First-principles data

When Cs$_5$F$_4$Cl (C2/m) is calculated with HSE06, the calculated E$_{gap}$ is 6.5 eV.
When the (100) surface of HfTi3P2 (I4mm) (5.4 Å film) is calculated with r²SCAN, the DOS within ~0.2 eV of E$_F$ is 1.296 states/eV per atom.
When SrCuGaN (P4/nmm) is calculated with r²SCAN+SOC (remark: doubtful), the DOS within ~0.2 eV of E$_F$ is 0.260 states/eV per atom.
We ran PBEsol on zinc substituting for indium in HfPdAgIn (F$\bar{4}$3m) (1 out of 8) (remark: doubtful) and found that its ΔE$_{sub}$ is 0.3 eV.
We ran PBEsol on Mn substituting for Ir in IrNi2Zn4 (I4/mmm) (1 in 4) and found that its ΔE$_{sub}$ is 1.3 eV.
When nickel substituting for palladium in HfPdCu (P4/nmm) (1 out of 8) is calculated with r²SCAN, the DOS within ~0.4 eV of E$_F$ is 0.315 states/eV per atom.
When HfNb$_4$N$_5$ (I4/m) is calculated with PBEsol, the K$_0$ is 312 GPa.
We ran r²SCAN on a neutral zinc-on-lanthanum antisite in La$_2$MnZnN (P4/mmm) (30-atom supercell, elemental reference states) and found that its energy of formation is 2.6 eV.
When Ti$_3$Cu (P4/mmm) is calculated with BEEF-vdW (remark: doubtful: the average over energy may be far from the value at the Fermi level itself, and can even change the other way), the DOS within ~0.4 eV of E$_F$ is 1.068 states/eV per atom.
When Ti$_4$Ga$_5$Sn(110) surface (P4/m) (slab thickness = 17.9 Å) is calculated with HSE06, the DOS within ~0.2 eV of E$_F$ is 0.422 states/eV per atom.
When Ni$_2$InSn$_3$ (Pn$\bar{3}$m) is calculated with r²SCAN, the DOS within ~0.4 eV of E$_F$ is 0.332 states/eV per atom.
We ran PBEsol+DMFT on titanium substituting for silicon in wurtzite-derived beryllium silicon nitride (1 out of 8) and found that its largest long-lived d-shell local moment in the paramagnetic state is 0.009 μB and its maximum instantaneous local moment of a d shell is 1.304 μB.
When the neutral v(S) defect in IrCsS₂ (P6₃/mmc) (32-atom cell) is calculated with r²SCAN, the mean outward displacement of first-shell atoms from the defect site is 0.010 Å and the maximum host-atom displacement Δr$_{max}$ is 0.072 Å.
We ran BEEF-vdW on LaZnSi (I4$_1$md) and found that its DOS within ~0.4 eV of E$_F$ is 0.641 states/eV per atom.
We ran optB88-vdW on Cs$_2$Tl$_3$Cl$_5$(010) surface (C2/m) (slab thickness = 6.8 Å) and found that its calculated smallest direct gap is 2.795 eV.
We ran PBEsol on zinc substituting for platinum (site 1 of 3) in La$_2$Pt$_4$CuSi$_3$ (C222) (1 out of 12) and found that its ΔE$_{sub}$ is 1.1 eV.
We ran r²SCAN on Ti$_2$NiAl(100) surface (I4/mmm) (slab thickness = 8.2 Å) and found that its DOS within ~0.2 eV of E$_F$ is 0.917 states/eV per atom.
We ran r²SCAN+rVV10 on arsenic substituting for mercury in cinnabar (mercury(II) sulfide) (8.33% As substitution) and found that its cell length a is 4.210 Å, its unit-cell parameter c is 9.662 Å, its average distance from the impurity site to the 2 nearest atoms is 2.226 Å and its volumetric strain based on volume per atom is 1.652 %.
We ran r²SCAN+SOC on tin substituting for palladium in TiPd$_2$ (I4/mmm) (1 out of 18) and found that its ΔE$_{sub}$ is -0.3 eV.
We ran HSE06 on ThAu$_2$In(110) surface (Fm$\bar{3}$m) (slab thickness = 10.0 Å) and found that its calculated E$_{gap}$ is 0.0 eV.
When silver substituting for iridium in Zr$_3$IrRhAuZn$_3$ (P3) (1 out of 6) is calculated with PET-OMat-S (machine-learned potential), the ΔE$_{sub}$ is 1.6 eV.
When TiTaC$_2$ (P$\bar{3}$m1) is calculated with LDA, the DOS within ~0.4 eV of E$_F$ is 0.276 states/eV per atom.
When CoCu$_3$Al(110) surface (I4mm) (slab thickness = 7.5 Å) is calculated with SevenNet-0 (machine-learned potential), the surface energy is 1.4 J m⁻².
We ran HSE06 on a slab model of the (100) surface of Zr$_3$Ta$_2$C$_5$ (~14 Å thick ({211} of the parent cubic lattice), outermost Ta replaced by Mo) and found that its E$_{vac}$ − E$_F$ is 4.7 eV.